Calculated properties

- thermal ALD of Mo on Mo(110) from MoHCp(CO)3, then (CH3)3CNH2, doses: 10 Pa for 2 s then 100 Pa for 10 s, with 5 s purges: a mean-field microkinetic model on RPBE//rev-vdW-DF2 (worse than guessing on published processes) (remark: this model missed its lab check; the model has no sink for the precursor's carbon, so any that stays limits growth; no growth of Mo, with solid C favoured; that may be false, as this functional puts deposition too far uphill; not yet steady) net per-cycle Mo growth at 100 °C 0.0075 atoms/nm²
- Mo3Si thermal ALD with alternating MoO2Cl2 and Si2H6 pulses, MoO2Cl2 first, on Si-terminated Mo3Si(110), doses: 10 Pa for 2 s then 100 Pa for 10 s, with 5 s purges: a mean-field microkinetic model on rev-vdW-DF2 (worse than guessing on published processes) (remark: this model missed its lab check; some by-products' volatility is assumed; saturation is unsure, as dense layers rebuild the surface; no growth of Mo3Si, with solid SiO2 favoured; that may be false, as this functional puts deposition too far uphill) net per-cycle Mo growth at 200 °C 0.00 atoms/nm², net per-cycle Si growth at 200 °C 0.00 atoms/nm², net per-cycle Mo growth at 300 °C 0.00 atoms/nm², net per-cycle Si growth at 300 °C 0.00 atoms/nm², net per-cycle Mo growth at 400 °C 0.00 atoms/nm², net per-cycle Si growth at 400 °C 0.00 atoms/nm²
- thermal atomic layer deposition of MoSi2 on Si-terminated tetragonal MoSi2(112) using Mo((CH3)3CN)2(N(CH3)2)2 followed by Si3H8, doses: 10 Pa for 2 s then 100 Pa for 10 s, with 5 s purges: a mean-field microkinetic model on optB88-vdW//rev-vdW-DF2 (worse than guessing on published processes) (remark: this model missed its lab check; growth from the precursor alone may be false; the model has no sink for the precursor's carbon, so any that stays limits growth; saturation is unsure, as dense layers rebuild the surface; no growth of MoSi2, with solid Si3N4 favoured; that may be false, as this functional puts deposition too far uphill; not yet steady) net per-cycle Mo growth at 200 °C 0.00 atoms/nm², net per-cycle Si growth at 200 °C 0.0093 atoms/nm², net per-cycle Mo growth at 300 °C 0.0091 atoms/nm², net per-cycle Si growth at 300 °C 0.018 atoms/nm², net per-cycle Mo growth at 400 °C 0.00 atoms/nm², net per-cycle Si growth at 400 °C 0.00 atoms/nm²